Calculated properties

Q: What does GGA-PBEsol give for randomly placed Mg atoms on Rh sites in Rh (Fm-3m) (5.8 per 100 lattice sites)?
A: The root-mean-square displacement of the atoms from their lattice sites is 0.03 Å and the largest principal strain against the perfect crystal at equal volume (in any cell, uncertain by up to 2 points) is 0.1 %.